Computed values

Formula	Case	Theory	Remark	Result
reaction SiHOCH(CH3)2* → CH3CH(CH3)O* + SiH* on Si/Ti-terminated C54-TiSi2(131) (axes a < b < c)	-	RPBE//rev-vdW-DF2	not checked against measurements	ΔE_rxn (species adsorbed separately) -0.51 eV
reaction CuCl* + H* → Cu* + HCl* on Al/Cu-terminated η2-CuAl(001) (axes b < c < a)	-	RPBE//rev-vdW-DF2	this method puts whole depositions too far uphill	ΔE_rxn (species adsorbed separately) 1.82 eV
pristine (1-102) facet of α-Al2O3	etch step PF3(g) → F (on 1 Al) + PF2 (on 2 Al and 1 O) (PF3 breaking its P-F bond), simulation box with 1.22 nm² in-plane area	rev-vdW-DF2//r2SCAN+rVV10	not checked against measurements	reaction energy from separated reactants to product -1.95 eV
reaction SiH4* → SiH3* + H* on Si-terminated IrSi(011) (axes b < a < c) precovered with 2.5 CH2CHCH2 per nm²	slab area 1.57 × 10⁻¹⁴ cm² per cell	rev-vdW-DF2	not checked against measurements	ΔE_rxn (species adsorbed separately) -1.98 eV
Ta(CH3O)4(NH)* → Ta(CH3O)3(NH)* + CH3O* on TaN(10-11) (ε phase, N-term.)	-	rev-vdW-DF2	this method puts whole depositions too far uphill	ΔE_rxn (species adsorbed separately) -1.16 eV
silicon-rich hydrogenated amorphous silicon nitride (SiN:H) with 13% H (modelled as Si52N56H16)	reaction Si-H + H2 → Si-H + H2 of one molecule with one Si-H bond, mean over 3 typical bonds	rev-vdW-DF2 on r2SCAN+rVV10 geometries	the same calculation in r2SCAN+rVV10 missed its lab check on reaction energies; the glass is a bond-switching model; an exchange, so it measures only a rearrangement of the glass	energy change on reaction (starting from the free gas and the empty glass, by-product lost to the gas phase, negative if energetically favoured) 0.00 eV
formation of OH* and H* from H2O* on the Al/Rh-terminated RhAl(110) slab with AlCl preadsorbed at a surface density of 3.0 nm⁻²	slab area 1.01 × 10⁻¹⁴ cm² per cell	RPBE//rev-vdW-DF2	not checked against measurements; the search may have missed a lower arrangement of the layer	ΔE_rxn (species adsorbed separately) -0.20 eV
hydrogen-passivated silicon (110) surface outside the reaction site	reaction F* + H* → HF(g) (recombinative desorption) at two top atoms that face each other across a trough (Ge-F and Ge-H), slab model with a 1.25 nm² lateral cell	rev-vdW-DF2//r2SCAN+rVV10	not checked against measurements	reaction energy with products at infinite separation 1.98 eV; ΔE(ads. products), pre-desorption reaction energy 1.76 eV; energy needed to release the adsorbed product into the gas phase 0.22 eV